Simulation summary

Crystal & Symmetry & Functional & Result \\
\hline
monoclinic Ca₂InSbO₆ & P2₁/c & DFT (r2SCAN) & electrons per atom (filled shells, Sb 5p) 1.1; band centre from the valence band top (filled shells, Sb 5p) -3.95 eV; electrons per atom (filled shells, O 2p) 5.1; band centre from the valence band top (filled shells, O 2p) -1.55 eV \\
Hf2Ir5GaB2 & P4/mbm & DFT (r2SCAN) & electrons per atom (filled shells, Ga 4p) 2.4; band centre from the Fermi level (filled shells, Ga 4p) -4.74 eV; electrons per atom (filled shells, B 2p) 2.6; band centre from the Fermi level (filled shells, B 2p) -5.75 eV \\
orthorhombic YFeRu & Imma & DFT (r2SCAN) & electrons per atom (filled shells, Y 4d) 2.2; band centre from the Fermi level (filled shells, Y 4d) -2.13 eV; electrons per atom (filled shells, Fe 3d) 6.6; band centre from the Fermi level (filled shells, Fe 3d) -2.72 eV; electrons per atom (filled shells, Ru 4d) 7.4; band centre from the Fermi level (filled shells, Ru 4d) -2.29 eV \\
tetragonal BaIn₃Ga & I4mm & DFT (r2SCAN) & electrons per atom (filled shells, Ba 5p) 5.9; band centre from the Fermi level (filled shells, Ba 5p) -14.23 eV; electrons per atom (filled shells, In 5s) 1.1; band centre from the Fermi level (filled shells, In 5s) -5.68 eV; electrons per atom (filled shells, In 5p) 2.2; band centre from the Fermi level (filled shells, In 5p) -3.08 eV \\
orthorhombic MnBPO & Pmc2₁ & DFT (r2SCAN) & electrons per atom (filled shells, Mn 3d) 5.4; band centre from the Fermi level (filled shells, Mn 3d) -3.96 eV; electrons per atom (filled shells, B 2p) 1.5; band centre from the Fermi level (filled shells, B 2p) -6.76 eV; electrons per atom (filled shells, P 3p) 3.9; band centre from the Fermi level (filled shells, P 3p) -4.00 eV \\
La2PdSn3 & Cm & DFT (r2SCAN) & electrons per atom (filled shells, La 5d) 2.2; band centre from the Fermi level (filled shells, La 5d) -2.02 eV; electrons per atom (filled shells, La 4f) 0.1; band centre from the Fermi level (filled shells, La 4f) -1.47 eV; electrons per atom (filled shells, Pd 4d) 9.3; band centre from the Fermi level (filled shells, Pd 4d) -3.18 eV \\
triclinic C₁₈H₁₆N₂ & P1̄ & r²SCAN+rVV10 & electrons per atom (filled shells, C 2p) 2.8; band centre from the valence band top (filled shells, C 2p) -4.98 eV; electrons per atom (filled shells, H 1s) 0.7; band centre from the valence band top (filled shells, H 1s) -5.81 eV; electrons per atom (filled shells, N 2p) 3.3; band centre from the valence band top (filled shells, N 2p) -3.55 eV \\
PrVO3 & P21/c & r²SCAN+U & electrons per atom (filled shells, Pr 5d) 1.2; band centre from the valence band top (filled shells, Pr 5d) -4.67 eV; electrons per atom (filled shells, V 3d) 3.1; band centre from the valence band top (filled shells, V 3d) -2.52 eV; electrons per atom (filled shells, O 2p) 5.0; band centre from the valence band top (filled shells, O 2p) -4.19 eV \\
orthorhombic CsTbHgSe₃ & Cmcm & r²SCAN+rVV10 & electrons per atom (filled shells, Cs 5p) 6.0; band centre from the valence band top (filled shells, Cs 5p) -8.12 eV; electrons per atom (filled shells, Tb 5d) 1.9; electrons per atom (filled shells, Hg 5d) 9.9; band centre from the valence band top (filled shells, Hg 5d) -6.73 eV; electrons per atom (filled shells, Se 4p) 4.9 \\
monoclinic HfSnSe₄ & C2/m & r²SCAN+rVV10 & electrons per atom (filled shells, Hf 5d) 2.5; electrons per atom (filled shells, Sn 5s) 1.3; band centre from the Fermi level (filled shells, Sn 5s) -7.72 eV; electrons per atom (filled shells, Sn 5p) 2.0; electrons per atom (filled shells, Se 4p) 4.5; band centre from the Fermi level (filled shells, Se 4p) -2.20 eV \\
orthorhombic TaPtTe₅ & Cmcm & r²SCAN+rVV10 & electrons per atom (filled shells, Pt 5d) 8.9; band centre from the Fermi level (filled shells, Pt 5d) -3.95 eV; electrons per atom (filled shells, Ta 5d) 4.0; band centre from the Fermi level (filled shells, Ta 5d) -2.81 eV; electrons per atom (filled shells, Te 5s) 1.9; band centre from the Fermi level (filled shells, Te 5s) -11.47 eV \\
Sr2Rh4ZnAs3 & P-4m2 & DFT (r2SCAN) & electrons per atom (filled shells, As 4p) 3.8; band centre from the Fermi level (filled shells, As 4p) -4.12 eV \\
Ag4Au7Al & P-3m1 & DFT (r2SCAN) & electrons per atom (filled shells, Ag 4d) 9.9; band centre from the Fermi level (filled shells, Ag 4d) -4.68 eV; electrons per atom (filled shells, Au 5d) 9.8; band centre from the Fermi level (filled shells, Au 5d) -4.49 eV; electrons per atom (filled shells, Al 3p) 2.4; band centre from the Fermi level (filled shells, Al 3p) -4.79 eV \\
YCuZnSi2 & I-4m2 & DFT (r2SCAN) & electrons per atom (filled shells, Si 3p) 3.4; band centre from the Fermi level (filled shells, Si 3p) -4.30 eV \\
triclinic C₁₇H₁₅NO & P1̄ & r²SCAN+rVV10 & electrons per atom (filled shells, N 2p) 3.7; band centre from the valence band top (filled shells, N 2p) -6.63 eV \\
orthorhombic ordered Zr₀.₇₅Ti₀.₂₅Ru & Pmmm & DFT (r2SCAN) & electrons per atom (filled shells, Zr 4d) 2.9; band centre from the Fermi level (filled shells, Zr 4d) -3.03 eV; electrons per atom (filled shells, Ti 3d) 2.7; band centre from the Fermi level (filled shells, Ti 3d) -2.56 eV; electrons per atom (filled shells, Ru 4d) 7.4; band centre from the Fermi level (filled shells, Ru 4d) -2.85 eV \\
ScRhPtSn & F-43m & DFT (r2SCAN) & electrons per atom (filled shells, Sn 5s) 1.3; band centre from the Fermi level (filled shells, Sn 5s) -8.77 eV; electrons per atom (filled shells, Sn 5p) 2.9; band centre from the Fermi level (filled shells, Sn 5p) -4.26 eV \\
monoclinic Ni₅CoTe₁₂ & C2/m & r²SCAN+rVV10 & electrons per atom (filled shells, Ni 3d) 8.8; band centre from the Fermi level (filled shells, Ni 3d) -2.65 eV; electrons per atom (filled shells, Co 3d) 8.0; band centre from the Fermi level (filled shells, Co 3d) -1.80 eV; electrons per atom (filled shells, Te 5s) 1.9; band centre from the Fermi level (filled shells, Te 5s) -11.75 eV \\
hexagonal TmRhIn & P6̄2m & DFT (r2SCAN) & electrons per atom (filled shells, Tm 5d) 2.0; band centre from the Fermi level (filled shells, Tm 5d) -2.47 eV; electrons per atom (filled shells, Rh 4d) 8.5; band centre from the Fermi level (filled shells, Rh 4d) -2.31 eV; electrons per atom (filled shells, In 5s) 1.1; band centre from the Fermi level (filled shells, In 5s) -6.10 eV \\
thortveitite-type zinc pyrovanadate & - & DFT (r2SCAN) & electrons per atom (filled shells, Zn 3d) 9.9; band centre from the valence band top (filled shells, Zn 3d) -4.35 eV; electrons per atom (filled shells, V 3d) 2.9; band centre from the valence band top (filled shells, V 3d) -3.59 eV; electrons per atom (filled shells, O 2p) 4.9; band centre from the valence band top (filled shells, O 2p) -2.68 eV \\
cubic Zn₁₃In & Fm3̄c & DFT (r2SCAN) & electrons per atom (filled shells, Zn 3d) 10; band centre from the Fermi level (filled shells, Zn 3d) -7.96 eV; electrons per atom (filled shells, In 5s) 1.9; band centre from the Fermi level (filled shells, In 5s) -4.39 eV; electrons per atom (filled shells, In 5p) 2.4; band centre from the Fermi level (filled shells, In 5p) -3.43 eV \\
tetragonal Mn₆CoRh & P4/mmm & DFT (r2SCAN) & electrons per atom (filled shells, Mn 3d) 5.6; band centre from the Fermi level (filled shells, Mn 3d) -3.37 eV; electrons per atom (filled shells, Co 3d) 7.9; band centre from the Fermi level (filled shells, Co 3d) -2.28 eV; electrons per atom (filled shells, Rh 4d) 8.5; band centre from the Fermi level (filled shells, Rh 4d) -3.06 eV \\
monoclinic C₈H₆Mn₂O₆S₃ & P2₁/m & r²SCAN+rVV10 & electrons per atom (filled shells, Mn 3d) 6.0; band centre from the valence band top (filled shells, Mn 3d) -1.35 eV; electrons per atom (filled shells, H 1s) 0.6; band centre from the valence band top (filled shells, H 1s) -5.76 eV; electrons per atom (filled shells, C 2p) 2.5; band centre from the valence band top (filled shells, C 2p) -5.56 eV \\
orthorhombic CaCuAl & Pbcm & DFT (r2SCAN) & electrons per atom (filled shells, Cu 3d) 9.8; band centre from the Fermi level (filled shells, Cu 3d) -3.45 eV; electrons per atom (filled shells, Al 3p) 2.9; band centre from the Fermi level (filled shells, Al 3p) -2.79 eV \\
Zr3Sb5 & P-4n2 & DFT (r2SCAN) & electrons per atom (filled shells, Zr 4d) 3.2; band centre from the Fermi level (filled shells, Zr 4d) -2.45 eV; electrons per atom (filled shells, Sb 5s) 1.6; band centre from the Fermi level (filled shells, Sb 5s) -9.79 eV; electrons per atom (filled shells, Sb 5p) 3.4; band centre from the Fermi level (filled shells, Sb 5p) -3.35 eV \\
cubic BaFeAl₃ & Pm3̄m & DFT (r2SCAN) & electrons per atom (filled shells, Ba 5p) 5.9; band centre from the Fermi level (filled shells, Ba 5p) -13.60 eV; electrons per atom (filled shells, Fe 3d) 7.1; band centre from the Fermi level (filled shells, Fe 3d) -2.34 eV; electrons per atom (filled shells, Al 3p) 2.3; band centre from the Fermi level (filled shells, Al 3p) -2.71 eV \\
orthorhombic Ca₂Cu₂Sn₃ & Cmcm & DFT (r2SCAN) & electrons per atom (filled shells, Cu 3d) 9.8; band centre from the Fermi level (filled shells, Cu 3d) -2.91 eV; electrons per atom (filled shells, Sn 5s) 1.6; band centre from the Fermi level (filled shells, Sn 5s) -7.37 eV; electrons per atom (filled shells, Sn 5p) 3.5; band centre from the Fermi level (filled shells, Sn 5p) -2.35 eV \\
triclinic C₁₆H₁₇ClO & P1̄ & r²SCAN+rVV10 & electrons per atom (filled shells, Cl 3p) 5.1; band centre from the valence band top (filled shells, Cl 3p) -3.54 eV \\
tetragonal Ta₄NbGe₃ & I4/mcm & DFT (r2SCAN) & electrons per atom (filled shells, Ta 5d) 4.1; band centre from the Fermi level (filled shells, Ta 5d) -2.48 eV; electrons per atom (filled shells, Nb 4d) 4.3; band centre from the Fermi level (filled shells, Nb 4d) -2.48 eV; electrons per atom (filled shells, Ge 4s) 1.2; band centre from the Fermi level (filled shells, Ge 4s) -9.82 eV \\
orthorhombic Li₃RhH₄ & Cmcm & DFT (r2SCAN) & electrons per atom (filled shells, Rh 4d) 8.7; band centre from the valence band top (filled shells, Rh 4d) -2.11 eV; electrons per atom (filled shells, H 1s) 1.3; band centre from the valence band top (filled shells, H 1s) -4.54 eV \\
orthorhombic YOF (yttrium oxyfluoride) & Pbca & DFT (r2SCAN) & electrons per atom (filled shells, Y 4d) 1.1; band centre from the valence band top (filled shells, Y 4d) -2.80 eV; electrons per atom (filled shells, O 2p) 4.9; band centre from the valence band top (filled shells, O 2p) -1.38 eV; electrons per atom (filled shells, F 2p) 5.6; band centre from the valence band top (filled shells, F 2p) -4.46 eV \\
orthorhombic Cu₂Cr₂O₇ (copper(I) dichromate) & Fdd2 & r²SCAN+U & electrons per atom (filled shells, Cu 3d) 9.2; band centre from the valence band top (filled shells, Cu 3d) -3.85 eV; electrons per atom (filled shells, Cr 3d) 3.9; band centre from the valence band top (filled shells, Cr 3d) -4.71 eV; electrons per atom (filled shells, O 2p) 4.8; band centre from the valence band top (filled shells, O 2p) -4.17 eV \\